Computed values

With r2SCAN+rVV10 + harmonic transition-state theory on rescaled r2SCAN geometries and vibrations, we obtain for Cᵢ diffusion in orthorhombic NiSi (Pnma) (in the direction of most rapid transport, [100]) (remark: not checked against measurements; one hop wasn't confirmed by a DFT saddle, so a barrier may be higher; reaching this path from the most stable site may cost more) a common logarithm of the diffusion constant in m² s⁻¹ at 100 °C of -19.7, a common logarithm of the diffusion constant in m² s⁻¹ at 400 °C of -13.8, a common logarithm of the diffusion constant in m² s⁻¹ at 800 °C of -11.0, a diffusion E_a (local Arrhenius slope, 400 °C) of 0.98 eV and a log10 D_0 (D_0 in m²/s, T = 400 °C) of -6.4.

Calculations on an additional Cl atom in a-TaC (averaged over cells, tunneling neglected) with PBEsol + harmonic transition-state theory on rescaled r2SCAN geometries and vibrations (remark: not checked against measurements; a site's energy may be too low, if the glass itself settled; a most stable site has a host atom moved to another place, and a lower one may have been missed; an unconverged hop may be higher; mostly host atoms move at a saddle, so the prefactor is poor; leaves out a cell with no converged saddle; for H in metallic glasses such barriers are mostly above the measured ones; a learned potential made the glass; may be off by several orders of magnitude) yield a decadic logarithm of the 25 °C diffusion constant in m²/s of -76.8, a decadic logarithm of the 100 °C diffusion constant in m²/s of -62.8 and a decadic logarithm of the 400 °C diffusion constant in m²/s of -38.1.

With PBEsol + harmonic transition-state theory on rescaled r2SCAN geometries and vibrations, we obtain for Br migration by the interstitial mechanism in Ni3Al (Pm-3m) (on the way Br takes a site of Ni and pushes that atom out) (remark: not checked against measurements; run without spin, though r2SCAN would give the crystal moments; the small cell strains the interstitial, raising its energy; the small cell strains the saddle, raising its energy; most of the impurity would be trapped at vacancies, so a measured diffusivity would be lower) a common logarithm of the diffusion constant in m² s⁻¹ at 100 °C of -19.3, a common logarithm of the diffusion constant in m² s⁻¹ at 400 °C of -13.6, a common logarithm of the diffusion constant in m² s⁻¹ at 800 °C of -11.0, a diffusion E_a (local Arrhenius slope, 400 °C) of 0.94 eV and a log10 D_0 (D_0 in m²/s, T = 400 °C) of -6.6.

Calculations on Clᵢ diffusion in orthorhombic MoN (Pnma) (parallel to [010], the direction of highest diffusivity, at equilibrium Cl replaces one N and pushes it off its site) with r2SCAN + harmonic transition-state theory (remark: not checked against measurements; the small cell strains the interstitial, raising its energy; the small cell strains the saddle, raising its energy; an unconverged hop may be higher; a lower path may have been missed; most of the impurity would be trapped at vacancies, so a measured diffusivity would be lower) yield a common logarithm of the diffusion constant in m² s⁻¹ at 100 °C of -73.5, a common logarithm of the diffusion constant in m² s⁻¹ at 400 °C of -43.9, a common logarithm of the diffusion constant in m² s⁻¹ at 800 °C of -30.1, a diffusion E_a (local Arrhenius slope, 400 °C) of 4.93 eV and a log10 D_0 (D_0 in m²/s, T = 400 °C) of -6.9.

Calculations on an extra B atom in amorphous WN (mean over cells, no tunneling) with r2SCAN + harmonic transition-state theory (remark: not checked against measurements; a most stable site has a host atom moved to another place, and a lower one may have been missed; one hop may have a higher saddle; an unconverged hop may be higher; for H in metallic glasses such barriers are mostly above the measured ones; a learned potential made the glass; may be off by several orders of magnitude) yield a decadic logarithm of the 25 °C diffusion constant in m²/s of -61.7, a decadic logarithm of the 100 °C diffusion constant in m²/s of -50.6 and a decadic logarithm of the 400 °C diffusion constant in m²/s of -31.0.

With PBEsol + harmonic transition-state theory on rescaled r2SCAN geometries and vibrations, we obtain for an extra H atom in amorphous W4N (mean over cells, no tunneling) (remark: not checked against measurements; for H in metallic glasses such barriers are mostly above the measured ones; a learned potential made the glass; may be off by several orders of magnitude) a decadic logarithm of the 25 °C diffusion constant in m²/s of -23.1, a decadic logarithm of the 100 °C diffusion constant in m²/s of -19.8 and a decadic logarithm of the 400 °C diffusion constant in m²/s of -13.9.

With r2SCAN+rVV10 + harmonic transition-state theory on rescaled r2SCAN geometries and vibrations, we obtain for Pᵢ diffusion in orthorhombic IrSi (Pnma) (parallel to [010], the direction of highest diffusivity, at equilibrium P replaces one Si and pushes it off its site) (remark: not checked against measurements; the lowest interstitial has a host atom off its site, which may take a high barrier to reach; in the undisturbed crystal it would dissolve less, bind to vacancies more strongly and perhaps move faster; one saddle of the network is mostly a move of host atoms, with an assumed prefactor; one hop wasn't confirmed by a DFT saddle, so a barrier may be higher; most of the impurity would be trapped at vacancies, so a measured diffusivity would be lower) a common logarithm of the diffusion constant in m² s⁻¹ at 100 °C of -24.8, a common logarithm of the diffusion constant in m² s⁻¹ at 400 °C of -17.0, a common logarithm of the diffusion constant in m² s⁻¹ at 800 °C of -13.4, a diffusion E_a (local Arrhenius slope, 400 °C) of 1.29 eV and a log10 D_0 (D_0 in m²/s, T = 400 °C) of -7.3.